Computed values

Formula & Symmetry & Case & Method & Result \\
\hline
hexagonal titanium tantalum germanide (Ti3Ta2Ge3) & P6_3/mcm & - & TM & average DOS within approximately ±0.4 eV of the Fermi level 0.710 states/eV per atom \\
Na4InBr5 & I4/m & (100) surface, 14.4 Å film & sX-LDA & IP 4.68 eV \\